calomel (dimercury dichloride) was studied in LDA, where its lattice parameter a equals 4.287 Å and its c lattice constant equals 10.853 Å. Experimentally, HgCl (I4/mmm) has a = 4.479, c = 10.905 Å (calomel).